Simulation summary

HSE06 predicts that OsSiS (space group Pmn21) has a volume per atom of 15.1 A^3/atom.

r2SCAN predicts that Sc6Al2N (space group Fm-3m) has a shear modulus G of 54 GPa and a modulus of elasticity in tension of 134 GPa.

r2SCAN+rVV10 gives HgMg11As8 (space group C2) a calculated band-gap energy of 1.39 eV.

derived from displacements and Berry phases for the dielectric response (r2SCAN+rVV10) predicts that La4O10 (space group C2/m) has a lowest polar phonon frequency of 55 cm^-1.

r2SCAN+U predicts that Ta4Cu3O12 (space group Im-3) has a heat of formation of -2.51 eV/atom.

r2SCAN gives Ba16GeO17 (space group P21/m) a r2SCAN high-frequency relative permittivity of 4.10.

HSE06 predicts that MgSr2TeO6 (space group R-3) has a calculated band-gap energy of 4.60 eV.

PBEsol gives Y4GaS3 (space group R-3m) a bulk elastic modulus of 90 GPa.